Simulation summary

The (010) facet of ordered LiTa0.5Nb0.5O3 (Amm2) (6.6 Å slab) was studied in PBEsol, where its mean nearest-neighbour distance equals 1.868 Å, its film thickness (nucleus to nucleus) equals 6.079 Å and its shortest nearest-neighbor distance equals 1.816 Å. Within PBEsol, the (100) facet of ordered In0.4Ga0.6As (C2) (13.8 Å slab) is found to have a mean nearest-neighbour distance of 2.520 Å, a film thickness (nucleus to nucleus) of 12.44 Å and a shortest nearest-neighbor distance of 2.434 Å.